First-principles data

Task: estimate the HSEsol result for a Ba(La)^{0} center in La2BaSe3 (P-3m1) (simulation box of 24 atoms).
Answer: density of electronic states g(E) within roughly 0.4 eV on either side of the Fermi level 0.319 states/eV per atom

Task: estimate the PBEsol result for Zn substituting for Ge in L12 Ni3Ge (Pm-3m) (1 in 8).
Answer: density of electronic states g(E) within roughly 0.4 eV on either side of the Fermi level 0.846 states/eV per atom

Q: What does LDA give for Sc3AsTe(0 1 0) surface (P21/m) (film thickness 5.9 Å)?
A: The calculated Eg is 0.00 eV.

Task: estimate the r²SCAN result for Eu2ZnIn3 (Cm).
Answer: E_f -0.57 eV/atom

Task: estimate the HSE06 result for a Co(Ga) center in wurtzite gallium monophosphide (P63mc) (site fraction 1/18) (remark: doubtful: it includes the strain energy of another functional's geometry).
Answer: energy of substitution 1.42 eV

Q: What does PBEsol give for Al2NdLaO2Se4 (Cm)?
A: The magnetic moment per atom is 0.30 μB/atom.

Task: estimate the PBEsol result for the (100) surface of PdNiAu6 (I4/mmm) (8.1 Å film).
Answer: work function Φ 5.26 eV

Task: estimate the r2SCAN+D4 result for Cu2BaTe2(0 1 0) surface (Pnma) (film thickness 8.8 Å).
Answer: surface energy 0.55 J/m^2